Crystal	Symmetry	Functional	Remark	Formation energy [eV atom⁻¹]
orthorhombic VTl₃O₄	Imm2, orthorhombic	DFT-PBEsol	-	-1.55
tetragonal Pb₃ZnIr₄Ca₂	P4̄m2, tetragonal	optB88-vdW	doubtful: it includes the strain energy of another functional's geometry	-0.10
triclinic Al₄NP₂Sb	P1, triclinic	DFT-PBEsol	-	-0.38
tetragonal Ni₂CaSb₂	P4/nmm, tetragonal	DFT-PBEsol	-	-0.54
hexagonal MnCN₂	P6₃/mmc, hexagonal	RPA@r2SCAN	not the ground state	-0.24
monoclinic Ta₅MgO₁₂	C2, monoclinic	r2SCAN+D3(BJ)-ATM	doubtful: it includes the strain energy of another functional's geometry	-2.81
Pd12NiSn3	P4/mmm	DFT-r2SCAN	doubtful: it includes the strain energy of another functional's geometry	-0.33
Co6PtGe4	P3m1	DFT-r2SCAN	doubtful: it includes the strain energy of another functional's geometry	-0.01